* lead selenide (PbSe), (001)-oriented film, film thickness ~9 Å: revPBE electron affinity 3.5 eV
* silver aluminum telluride (AgAlTe2) (space group #122): DFT-r2SCAN formation energy -0.4 eV per atom
* Al4P3As (space group Cm), (010) surface, 9.8 Å film: DFT-r2SCAN ionization energy 5.9 eV
* Nb4V2C3 (space group C2/m): DFT-PBE volume 13 Å³ per atom
* Ni3Cu3Sn2 (space group Pmm2), Ag substituting for Cu (site 2 of 2), 1 in 12: DFT-r2SCAN density of states within about 0.4 eV of the Fermi level 0.504 states/eV per atom
* Sc2SeTe2, neutral Te on the Se site (Te_Se) in a sheet, 35-atom host supercell: DFT-PBE height between the outermost atoms 6.767 Å, mean outward shift of the defect site's first shell of neighbours 0.103 Å, largest shift of a host atom 0.104 Å
* hafnium zirconium titanium oxide (HfZr2TiO8) (space group #82), neutral O vacancy (V_O) (3-fold site), 24-atom host supercell: DFT-r2SCAN theoretical widest gap near the Fermi level 2.504 eV, theoretical gap between filled and empty levels 0.678 eV
* Zr-Zn compound Zr2Zn (space group #139), (1 0 0) slab, 6.6 Å thin film: DFT-PBE surface energy 1.7 J/m²
* Fe-Co compound FeCo4 (space group #71): DFT-PBE density of states within about 0.2 eV of the Fermi level 0.976 states/eV per atom, spin polarisation near the Fermi level -68.01 %, largest spin moment on one atom 2.594 μB
* zirconium titanium niobium nitride (Zr2Ti2NbN5) (space group #12), (1 0 0) slab, 17.9 Å thin film: MACE-MPA-0 (machine-learned potential) surface energy 2.4 J/m²
* PtSeTe (space group #156), neutral Se vacancy (V_Se), supercell size: 27 atoms, reference: pure elements: MACE-MPA-0 (machine-learned potential) formation energy 1.5 eV
* magnesium cadmium zinc oxide (Mg3CdZn2O6) (space group #8), neutral Zn vacancy (V_Zn) (site 1 of 2), 36-atom host supercell: PBEsol+D3(BJ) net spin moment of the cell 2 μB, largest spin moment on one atom 0.385 μB